Calculated properties

Within PBE0-D3(BJ)//ωB97X-D3(BJ), the gas-phase dissociative electron attachment e⁻ + HfCl3(Me-amd) → HfCl2(Me-amd) + Cl⁻ (Me-amd: N,N'-dimethylacetamidinato) (remark: not checked against measurements) is found to have a thermochemical threshold energy at 0 K of 1.63 eV.

Within ωB97M(2)//PBE0-D3(BJ), gaseous PtI2 (remark: spin-orbit coupling is treated only roughly) is found to have an energy of the broken-symmetry singlet relative to the triplet of 19.3 kJ/mol.